Formula, Space group, Theory, Magnetic moment per atom [μ_B/atom]
TlNpSe2Cl, P21/m, r2SCAN+rVV10, 0.0
AcUHfS6, P-31c, r2SCAN+rVV10, 0.0
Ba3Zn4Ge2, C2/m, r2SCAN, 0.1
monoclinic HgFeCl2, "C2/m, no. 12", r2SCAN+U+rVV10, 0.0
tetragonal ScZr4Co5, "P4/mmm, no. 123", r2SCAN, 0.4
monoclinic Fe(VO)2(PO4)2, "P21/c, no. 14", r2SCAN+U, 0.0
Mg5Co, C2/m, r2SCAN, 0.0
orthorhombic CrFe5Pt6, "Cmmm, no. 65", r2SCAN, 1.2